crystal	space group	system	theory	remark	result
La5PAs4	Immm	-	HSE06	-	computed band gap E<sub>g</sub> 0.00 eV
chalcopyrite-type CuPN<sub>2</sub>	-	Fe substituting for P (Fe<sub>P</sub>), 1 of 8 replaced	r2SCAN	doubtful	substitution energy E<sub>sub</sub> 1.87 eV
hexagonal NbWIr<sub>6</sub>	P-6m2	-	HSE06	-	density of states within about 0.4 eV of the Fermi energy 0.354 states/eV per atom
trigonal dihafnium nitride	P-3m1	(11-20) surface, 14.4 Å thick layer	r2SCAN	-	workfunction 3.14 eV
rhombohedral ordered Hg<sub>0.5</sub>Zn<sub>0.5</sub>O	R-3m	(11-20) surface, 4.8 Å thick layer	r2SCAN	-	IP 5.70 eV
Mo2S2SeTe	Cm	sheet, 2 layers	LDA	-	m<sub>e</sub>* 0.55 m_0
hexagonal Ru<sub>7</sub>Co	P-6m2	-	PBEsol	-	B<sub>0</sub> 328 GPa
ZnGa3Al12	P4/mmm	neutral Al vacancy (site 2 of 5), 32-atom cell	LDA	-	density of states within about 0.4 eV of the Fermi energy 0.400 states/eV per atom
AuInSn	F-43m	(110) surface, 7.0 Å film	r2SCAN	-	mean nearest-neighbour (NN) spacing 2.826 Å; film thickness measured between the outermost atomic centers 4.942 Å; closest atom–atom distance 2.769 Å
hexagonal Ca<sub>5</sub>Pb<sub>3</sub>	P6<sub>3</sub>/mcm	Ga substituting for Pb (Ga<sub>Pb</sub>), 1 of 12 replaced	BEEF-vdW	-	density of states within about 0.4 eV of the Fermi energy 0.659 states/eV per atom
tetragonal YRu<sub>2</sub>Ga<sub>2</sub>C	P4/mmm	neutral C vacancy defect (v<sub>C</sub>), 24-atom supercell, referenced to the pure elements	r2SCAN	-	defect formation enthalpy ΔH<sub>f</sub> -0.69 eV
rhombohedral ordered Ba<sub>0.5</sub>Sr<sub>0.5</sub>InI<sub>3</sub>	R3	-	PBEsol	-	single-crystal elastic constant C33 13.89 GPa; single-crystal elastic constant C44 4.12 GPa; max. Γ phonon freq. (computed cell) 116.8 cm⁻¹; Poisson's ratio (Hill) 0.412; polycrystalline longitudinal sound velocity 2.037 km s⁻¹; polycrystalline transverse sound velocity 0.787 km s⁻¹
rhombohedral LaScP<sub>2</sub>	R-3m	-	PET-MAD-S 1.6 (machine-learned potential)	-	volume 22.9 Å³ per atom
orthorhombic Sc<sub>2</sub>PbZrO<sub>6</sub>	Pmn2<sub>1</sub>	neutral Zr vacancy defect (v<sub>Zr</sub>), 40-atom host supercell	HSE06	-	computed width of the largest electronic gap close to E<sub>F</sub> 2.138 eV; computed energy of the lowest unoccupied state relative to the highest occupied state 2.138 eV
trigonal Hf<sub>4</sub>CN<sub>3</sub>	P-3m1	(10-10) surface, 13.6 Å thick layer	PBEsol	-	workfunction 3.51 eV
YPt2Ge	Pnma	-	PBEsol	-	B<sub>0</sub> 156 GPa
tetragonal IrInO<sub>4</sub>	I4<sub>1</sub>md	(110) surface, 4.6 Å thick layer	r2SCAN	-	mean nearest-neighbour (NN) spacing 1.932 Å; film thickness measured between the outermost atomic centers 4.370 Å; closest atom–atom distance 1.842 Å
tetragonal Ca<sub>2</sub>Cu<sub>3</sub>InGa<sub>4</sub>	P-4m2	-	optPBE-vdW	-	density of states within about 0.4 eV of the Fermi energy 0.392 states/eV per atom
monoclinic Ag<sub>8</sub>In<sub>2</sub>Sn	C2/m	-	PET-MAD-S 1.6 (machine-learned potential)	-	G<sub>Hill</sub> 16.25 GPa; Young's modulus (Voigt–Reuss–Hill average) 45.33 GPa; Poisson's ratio (Hill) 0.395; polycrystalline longitudinal sound velocity 3.102 km s⁻¹; polycrystalline transverse sound velocity 1.294 km s⁻¹; Debye temperature Θ<sub>D</sub> from the average sound velocity 163.8 K
monoclinic Ti<sub>2</sub>Se	C2/m	(110) surface, 9.8 Å thick layer	HISS	-	density of states within about 0.2 eV of the Fermi energy 0.388 states/eV per atom
trigonal Ti<sub>2</sub>Mo<sub>5</sub>CrN<sub>8</sub>	P3m1	-	LDA	doubtful: it includes the strain energy of another functional's geometry	formation energy from the elements -1.09 eV/atom
Ni7Cu5	Pmm2	Al substituting for Ni (site 3 of 5), 1 in 21	PBEsol	doubtful: two programs disagree under PBEsol	net spin magnetisation per cell 5.396 Bohr magnetons
triclinic potassium trichloride	P-1	Te substituting for Cl (Te<sub>Cl</sub>) (4-fold site), 1 of 24 replaced	LDA	doubtful: it includes the strain energy of another functional's geometry	substitution energy E<sub>sub</sub> 1.11 eV
cubic Ta<sub>3</sub>SiGe<sub>4</sub>	P-43m	-	r2SCAN	doubtful: the cell and its end members may not have kept one structure	ΔE<sub>mix</sub> vs. F-43m SiGe and F-43m TaGe 110.8 meV per atom